DFT results

* triclinic Sr₃AuSn₃ (space group P-1), neutral V_Sn center (next to 1 Au and 1 Sn), 28 atoms/cell: EV93 density of states within about 0.4 eV of the Fermi energy 0.357 states/eV per atom
* YScSb (space group P4/nmm), (100) surface, 8.6 Å film: HSE03 (remark: doubtful: it includes the strain energy of another functional's geometry) surface energy γ 1.20 J/m²
* IrRh₄, (110) film, t_film ≈ 8 Å, surface ∥ parent {210}_cubic, outermost Rh → Pt: PBEsol+SOC work function 5.12 eV
* monoclinic ordered InSe₀.₁₂₅S₀.₈₇₅ (space group Pm), Cl_S center (site 4 of 7), 1 of 14 replaced: LDA theoretical maximum gap around the Fermi energy 0.466 eV, theoretical electronic gap between occupied and empty levels 0.000 eV
* tetragonal MgV₂Ir₃ (space group P4/mmm), (101) surface plane, film thickness 8.2 Å: HISS theoretical energy band gap 0.00 eV
* Sc5BiSe4 (space group Immm): PBEsol (remark: without LO-TO splitting) ω_max(Γ) 291 cm-1
* InGaSe3 (space group Cc), (010) surface, 6.0 Å film: HISS theoretical energy band gap 2.77 eV
* wurtzite InP (space group P6₃mc), Li_In center, 1 of 18 replaced: HSE06 (remark: doubtful: it includes the strain energy of another functional's geometry) substitutional energy 2.30 eV
* hexagonal Zr₃C₂Si (space group P6₃/mmc), Ge_Si center, 1 of 8 replaced: PBEsol density of states within about 0.4 eV of the Fermi energy 0.283 states/eV per atom
* monoclinic Hf₂Te₃ (space group P2₁/m), (010) surface plane, film thickness 9.7 Å: HSE06 work function 4.33 eV
* monoclinic ordered InSe₀.₇₅S₀.₂₅ (space group Pm), sheet, 2-layer-thick film: r2SCAN+rVV10 (remark: doubtful) E_vac − E_VBM 5.96 eV
* In3AsS3 (space group Cm), (010) surface, 6.1 Å film: HSE06 E_vac − E_VBM 6.16 eV
* AuGa2 (space group Fm-3m), (111) surface, 14.0 Å film: PBEsol density of states within about 0.2 eV of the Fermi energy 0.380 states/eV per atom
* triclinic AgBSe₂ (space group P-1), sheet, layer count 1: r2SCAN+rVV10 (remark: doubtful: it includes the strain energy of another functional's geometry) E_form 0.00 eV/atom
* tetragonal Ir₂Rh (space group I4/mmm): WC density of states within about 0.2 eV of the Fermi energy 1.006 states/eV per atom, average Fermi velocity 6.113 10⁵ m/s
* hexagonal Sr₅Mg (space group P-62m), (10-10) surface plane, film thickness 6.1 Å: r2SCAN surface energy γ 0.43 J/m²